| Formula | System | Theory | Δr_max of the slab atoms as the ejected SiF comes clear [Å] |
|---|---|---|---|
| F-modified Si(100) (6.8 F atoms/nm² added to the clean p(2×2) buckled-dimer surface) | recoil ejection of SiF from the surface, 8.498 eV of recoil energy imparted along the outward normal to the entire SiF moiety, attached via 3 Si–Si bonds with its Si lying 1.51 Å beneath the topmost atom, 1.18 nm² simulation cell, 0 K, single run | r²SCAN molecular dynamics | 1.30 |